| Compound | Space group | System | Method | Result | experiment |
|---|---|---|---|---|---|
| ZrHfO4 | I-4m2, No. 119 | - | r2SCAN | E_compound − E_competing phases 41 meV/atom | - |
| Ta3InCdHgTl2O14 | C2/m, No. 12 | - | r2SCAN+rVV10 | ρ_calc 9.39 g/cm3; E_compound − E_competing phases 20 meV/atom; cohesive energy of the solid 5.47 eV/atom | - |
| Ta4Re4C | P4/mmm | - | r2SCAN | enthalpy of formation -0.40 eV/atom | - |
| AlMn2BiPbO8 | Cm, No. 8 | - | r2SCAN+U+rVV10 | net magnetization 0.00 μB/atom | - |
| Al2S3 | Pbcn, No. 60 | - | PBEsol | volume 16.6 Å^3/atom | - |
| LaLi3N2 | P-3m1, No. 164 | - | r2SCAN | enthalpy of formation -0.76 eV/atom | - |
| Ti3Mg4O10 | C2/c, No. 15 | - | HSE06 | computed band-gap energy 4.99 eV | - |
| S3O9(11-20) | R3m, No. 160 | - | r2SCAN | γ_surf 0.00 J m-2 | - |
| Y7GeVW7O32 | P1, No. 1 | - | r2SCAN+U | enthalpy of formation -2.80 eV/atom | - |
| Rh3Tm2Ge5(001) | C2/c, No. 15 | - | r2SCAN | γ_surf 1.04 J m-2 | - |
| Y3NTe3(100) | P21/c, No. 14 | - | r2SCAN+rVV10 | γ_surf 0.78 J m-2 | - |
| SiC | P63, No. 173 | - | HSE06 | enthalpy of formation -0.24 eV/atom | SiC (β, cubic, F-43m): formation enthalpy -65.3 kJ/mol (298 K) |
| ZnCd3Te4 | Pmn21, No. 31 | - | r2SCAN+rVV10 | enthalpy of formation -0.52 eV/atom | - |
| Y3O4F | Cmc21, No. 36 | - | r2SCAN | volume 16.8 Å^3/atom | - |
| chalcopyrite ZnSiAs2(110) | - | - | the study of adsorption in HSE06 (starting from r2SCAN's structures) | O adsorption energy (HSE06) 0.34 eV; S adsorption energy (HSE06) -0.14 eV; difference in adsorption energies (O minus S) at the HSE06 level 0.48 eV | - |
| Na2GeTeO6 | R3, No. 146 | - | HSE06 | computed E_g^dir 5.08 eV; computed electronic band gap E_g with SOC included 4.94 eV | - |
| Zr3Li2N4 | P3m1, No. 156 | - | r2SCAN | ρ_calc 5.75 g/cm3; E_compound − E_competing phases 20 meV/atom; cohesive energy of the solid 5.95 eV/atom; total density of states (TDOS) at E_F 0.14 per eV per atom | - |
| HfPb2S4 | Pbam, No. 55 | - | HSE06 | computed band-gap energy 1.80 eV | - |
| TaSn3Zr2LiO13 | P21, No. 4 | - | HSE06 | enthalpy of formation -2.47 eV/atom | - |
| AlNi7P | Pmmm, No. 47 | - | LDA | bulk modulus 232 GPa | - |
| BeTe | F-43m | - | HSE06 with spin-orbit coupling where it matters, at 300 K | m*_DOS,h (HSE06) 0.63 m0 | - |
| Al2Te5 | C2/m, No. 12 | - | r2SCAN+rVV10 | enthalpy of formation -0.38 eV/atom | - |
| BeZn3Hg4Se8 | P1, No. 1 | - | G0W0 from r2SCAN (with r2SCAN's spin-orbit coupling added) | computed direct bandgap E_g,dir (G0W0 with SOC) 1.30 eV; computed energy of the minimum direct gap above E_g in G₀W₀ with SO coupling 0.00 eV | - |
| CrLaB4(110) | Pbam, No. 55 | - | r2SCAN | γ_surf 2.15 J m-2 | - |
| RbZnSb | P4/nmm | - | r2SCAN+rVV10 | net magnetization 0.00 μB/atom | - |
| TaGaYBaN3 | P21/m, No. 11 | - | PBEsol | shear modulus G 33 GPa; Young modulus 88 GPa | - |
| AlIn2P3 | I-4m2, No. 119 | - | HSE06 | computed E_g^dir 2.10 eV; computed electronic band gap E_g with SOC included 2.06 eV | - |
| Sn2InAu2Mg | P-4m2, No. 115 | - | r2SCAN | bulk modulus 77 GPa | - |
| HfPt2S4 | C2/m, No. 12 | - | r2SCAN+rVV10 | ρ_calc 7.62 g/cm3; cohesive energy of the solid 5.36 eV/atom | - |
| In4As3P | Pmm2 | - | HSE06 | computed band-gap energy 0.64 eV | - |
| inverse spinel Ga2NiO4 | Imma, No. 74 | - | r2SCAN | volume 10.1 Å^3/atom | - |
| MgZnTa4O12 | Cmmm | (100) surface | r2SCAN | γ_surf 0.99 J m-2 | - |